DFT results

Q: What does MACE-MPA-0 (machine-learned potential) give for Li2CaSi2O6 (R-3, rhombohedral)?
A: The C44 is 1.30 GPa and the Poisson's ratio (Voigt–Reuss–Hill average) is 0.342.

Q: What does PBEsol give for TiHf2NbSi4 (Pmmm) (remark: without LO-TO splitting)?
A: The highest phonon wavenumber at q = 0 (without LO–TO splitting) is 370 cm⁻¹.